tetragonal Y5MgCu4 in No. 123
functional: r2SCAN
mean Bader charge (Y): 1.41 e
mean Bader charge (Mg): -0.63 e
mean Bader charge (Cu): -1.61 e

KEuMnH6 in F-43m, 151Eu Mössbauer spectrum
functional: r2SCAN
isomer shift against EuF3 (Eu): -11.5 mm/s
quadrupole coupling (Eu): -4.19 mm/s
field gradient Vzz (Eu): -3.34 ×10²¹ V/m²
field gradient's asymmetry (Eu): 0.01